{"compound": "TiMoRu₃Co₃", "space_group": "P4mm", "method": "GGA-PBEsol", "remark": "without LO-TO splitting", "highest optical phonon frequency at Γ [cm⁻¹]": 247}
{"compound": "LaNiAs", "space_group": "I4₁md", "method": "GGA-PBEsol", "mean atomic volume [Å^3/atom]": 19.9}
{"compound": "Ba₂Se₂S", "space_group": "P1̄", "method": "HSE", "remark": "doubtful: it includes the strain energy of another functional's geometry", "alloy formation enthalpy from the P1̄ parent compounds Ba₂Se₃ and Ba₂S₃ [meV atom⁻¹]": 31.70}
{"compound": "AlB₂As₂Sb", "space_group": "Imm2", "method": "r²SCAN", "E_f [eV per atom]": 0.09}
{"compound": "WZr₂S₃Se₃", "space_group": "P3m1", "method": "GFN1-xTB (tight binding)", "remark": "doubtful: it relaxed to a cell whose proportions differ from the given one's by over 8%", "mean atomic volume [Å^3/atom]": 21.2}
{"compound": "Fe₂Pd₃Cu", "space_group": "P4/mmm", "system": "constrained to the Fe₂Pd₃Au lattice", "method": "r²SCAN", "density of states N(E) averaged over approximately EF ± 0.2 eV [states/eV per atom]": 0.673, "spin polarization around the Fermi energy [%]": -59.28, "largest on-site spin moment [Bohr magnetons]": 3.370}
{"compound": "L12 FePd₃", "system": "at 7.5 GPa", "method": "WC", "density of states N(E) averaged over approximately EF ± 0.2 eV [states/eV per atom]": 0.927, "avg. Fermi velocity vF [10⁵ m/s]": 2.971, "spin polarization around the Fermi energy [%]": -49.16, "largest on-site spin moment [Bohr magnetons]": 3.288, "expt.": "FePd3 (Cu3Au type, Pm-3m) at ambient pressure: ordered moment 2.7 μB (for Fe)"}
{"compound": "CdZnSnSe4", "space_group": "I-4", "system": "+2% biaxial strain in the (001) plane", "method": "r2SCAN+D3(BJ)", "remark": "without LO-TO splitting", "highest optical phonon frequency at Γ [cm⁻¹]": 241}
{"compound": "Ti₂TaVGe₂", "space_group": "P4̄m2", "method": "HSE", "remark": "without LO-TO splitting", "highest optical phonon frequency at Γ [cm⁻¹]": 328}
{"compound": "SiGe₂P₃", "space_group": "P1̄", "method": "LDA", "mean atomic volume [Å^3/atom]": 20.1}
{"compound": "rock-salt TiN", "space_group": "Fm3̄m", "method": "PBEsol+DMFT", "largest long-lived d-shell local moment in the paramagnetic state [Bohr magnetons]": 0.064, "largest instantaneous d-shell magnetic moment [Bohr magnetons]": 1.426, "mass enhancement factor": 1.184}
{"compound": "Cs₂WO₂S₂", "space_group": "C2/c", "system": "biaxially strained by -0.75% in the (001) plane", "method": "GGA-PBEsol", "remark": "without LO-TO splitting", "highest optical phonon frequency at Γ [cm⁻¹]": 887}
{"compound": "Sr₂AgZn", "space_group": "Fm3̄m", "method": "LDA", "E_f [eV per atom]": -0.19}
{"compound": "Sc₃Br₂ClI₆", "space_group": "Cm", "method": "LDA", "mean atomic volume [Å^3/atom]": 36.7}
{"compound": "ordered Hf₀.₇₅Zr₀.₂₅", "space_group": "P6̄m2", "method": "PET-OMat-S (machine-learned potential)", "E_f [eV per atom]": 0.00}
{"compound": "Y₂VPO₈", "space_group": "I4̄m2", "method": "LDA", "bulk modulus B [GPa]": 155}